Computed values

PBEsol predicts that Al$_4$Ga$_4$N$_7$P (space group #8) (-1.2% isotropic strain within the (010) plane) has an a-axis length of 21.50 angstrom, a unit-cell parameter b of 3.254 angstrom, a cell length c of 5.535 angstrom, a theoretical density of 4.575 g cm⁻³, a mean NN distance of 1.917 angstrom and a minimum first-shell distance around Ga of 1.946 angstrom.